Calculated properties

DFT (PBEsol) gives CsGaBr6 in P1 a lowest optical-branch frequency at the BZ center (negative for an imaginary mode) of 18.69 cm^-1.

hybrid DFT (HSE06) predicts that Sr6N2BiP in Fm-3m has a calculated direct band gap of 1.139 eV.